At the r²SCAN level, orthorhombic W3NiB3 in Cmcm shows an unscreened Drude ħω_p of 4.22 eV, a minimum unscreened ħω_p over polarizations of 3.90 eV, an absorptance averaged over the solar spectrum in the opaque limit of 41 %, a T_vis of a 10 nm film of 18 %, a bandwidth of hyperbolic dispersion of 0.00 eV and an interband ε_2 averaged over 800–2500 nm of 44.
According to r2SCAN+rVV10, triclinic C13H11N3O2 in P-1 has an effective mass of electrons of 3.20 m0.
According to r²SCAN, tetragonal Y2MnNi4Ge3 in P-4m2 has a highest spin moment in any atom-centred sphere of 3.58 Bohr magnetons.
According to r2SCAN+rVV10, monoclinic SnN2F2 in Cm has a C46 of 1.2 GPa.
According to r2SCAN+U shifted to the HSE06 gap, trigonal BaCr(PO4)2 in P-3 has a n(E ⊥ c) at 589 nm of 2.57 and a refractive index at 589 nm for light polarized along c of 2.25.
At the r2SCAN+rVV10 level, CH3EuO7S in P41 shows a bulk modulus of 62 GPa.
At the r²SCAN level, monoclinic Ti3Ru5P4 in Pm shows an interband contribution to ε_2 at 0.5 eV of 34, an interband contribution to ε_2 at 0.75 eV of 34, an interband contribution to ε_2 at 1 eV of 33, an interband contribution to ε_2 at 1.25 eV of 31, an interband contribution to ε_2 at 1.5 eV of 35 and an interband contribution to ε_2 at 2 eV of 29.
At the r²SCAN level, monoclinic Ba3In7Sn4 in C2/m shows a plasma frequency of 2.89 eV, an rms band velocity at the Fermi level of 5.02 ×10⁵ m/s, a resistivity–mean free path product (ρλ) of 32.5 ×10⁻¹⁶ Ω m², a ħω_p,min of 2.74 eV, a largest principal value of ω_p of 3.13 eV and a ρλ product along the best axis of 28.3 ×10⁻¹⁶ Ω m².